Formula; Space group; System; Functional; Lowest ω_opt(Γ) (< 0 if imaginary) [cm-1]
Ge2NbSb2Zr; P4mm; -2% (001) biaxial strain; MACE-MPA-0 (machine-learned potential); 104.7